Computed values

Crystal & System & Theory & Remark & Isotropic ⁵³Cr hyperfine coupling constant [MHz] & b(⁵³Cr) (hyperfine convention A∥ = a_iso + 2b) [MHz] \\
\hline
anatase TiO2 & Cr dopant on a Ti site (Cr_Ti), charge -1, spin 3/2, about D2d symmetry, nucleus: Cr with 6 O at 1.97 to 1.98 Å, part of the defect and with the most spin & DFT-HSE06 & transition-metal guests' couplings missed their lab check; the orbital term is left out, and may be large & 31.8 & -0.09 \\